DFT (r2SCAN) predicts that Ta at the [001] Σ13 (510) symmetric tilt grain boundary in bcc Mo (most stable site, one solute atom per 0.76 nm²) has a shortest Ta–Mo interatomic distance involving the solute of 2.93 Å, a Ta solute charge from Bader analysis of 0.69 e and a Voronoi cell volume of the Ta solute of 19.3 Å^3.